r2SCAN+rVV10 predicts that Rh$_{3}$AlCo$_{2}$S$_{8}$ (11$\bar{2}$0) in R$\bar{3}$m has a surface energy γ of 1.3 J/m2. HSE06 predicts that beryllium imide in P4/nmm has a calculated band-gap energy of 4.7 eV.